## ThPd3Au4 in P4mm, (111) surface
DFT-r2SCAN results
surface energy: 1.15 J/m2

## Ta2MoN5(110) surface in Cmcm
r²SCAN+rVV10 results
surface energy: 1.27 J/m2

## Be4Si3BC3N(10-10) surface in P3m1
DFT-r2SCAN results
remark: may be polar
surface energy: 2.48 J/m2

## Sr15Cu(O2)16(021) surface in C2/m
DFT-r2SCAN results
remark: perhaps lowered by a distortion
surface energy: 0.60 J/m2

## Ni12P5(132) surface in I4/m, treated as non-magnetic
DFT-r2SCAN results
surface energy: 1.59 J/m2

## MnPd2(210) surface in Pnma
DFT-r2SCAN results
surface energy: 1.53 J/m2

## Ag2CdSnSe4(10-1) surface in Pm
r²SCAN+rVV10 results
surface energy: 0.38 J/m2

## Cs6Pb5InBr18(100) surface in P2_1
r²SCAN+rVV10 results
surface energy: 0.26 J/m2